First-principles data

Within rev-vdW-DF2, the band of the O-H stretch of weakly hydrogen-bonded OH bonded to Si (one mode per cell) at the reacting site before the step O-Hf(C5H5)(OH)2* + H2O → O-Hf(OH)3* + CpH (earlier: HfCp(NMe2)3 binds at O-H and loses NMe2 as HNMe2, then H2O replaces the grafted group's NMe2 with OH, releasing HNMe2 (twice)) on α-cristobalite SiO2(101) surface with 4.9 single silanol groups per nm² (1.6 nm² cell) (remark: not checked against measurements) is found to have an IR intensity per cell with the field normal to the surface of 10 km/mol.